First-principles data

[DD-r2SCAN] monoclinic hafnium(IV) oxide, vacancy–N complex (V_O–N_O), on the O site with 3 Hf neighbours at a mean 2.08 Å and the O site with 3 Hf neighbours at a mean 2.08 Å, net spin 1 μB at charge +2 and 0 μB at charge +1, in a metastable form at charge +1 (remark: one charge is never the lowest (negative U); the host also self-traps holes; such barriers missed their lab check, and real ones can be far lower): Marcus barrier for hole capture in charge state +1 = 0.26 eV
[DD-r2SCAN] rutile TiO2 [P42/mnm], Ru on Ti's site, net spin 2 μB at charge +2 and 3 μB at charge +1 (remark: depends on the cell's size; from an extrapolated curve; such barriers missed their lab check, and real ones can be far lower): electron capture barrier from Marcus theory (initial charge state +2) = 1.54 eV
[HISS] C [Fd-3m], Ag on C's site, net spin 2 μB at charge -1 and 1 μB at charge -2 (remark: the spin is unsure; such barriers missed their lab check, and real ones can be far lower): electron capture barrier from Marcus theory (initial charge state -1) = 2.16 eV
[HISS] α-Al2O3 [R-3c], C on O's site next to interstitial H, net spin 1 μB at charge 0 and 0 μB at charge -1 (remark: such barriers missed their lab check, and real ones can be far lower): electron capture barrier from Marcus theory (initial charge state 0) = 1.77 eV, Marcus barrier for hole capture in charge state -1 = 1.02 eV
[DD-r2SCAN] beta-gallium sesquioxide [No. 12], Na-on-Ga substitution (Na_Ga), on the Ga site with 6 O neighbours at a mean 2.00 Å, net spin 1 μB at charge -1 and 0 μB at charge -2 (remark: the host also self-traps holes; such barriers missed their lab check, and real ones can be far lower): Marcus barrier for hole capture in charge state -2 = 0.15 eV
[HSE06 hybrid DFT] ordered Hf₀.₅Zr₀.₅O₂ [No. 7], H–Al complex (Hᵢ–Al_Zr), net spin 1 μB at charge +1 and 0 μB at charge 0 (remark: the same atoms are lower as another defect; from an extrapolated curve; such barriers missed their lab check, and real ones can be far lower): electron capture barrier from Marcus theory (initial charge state +1) = 2.00 eV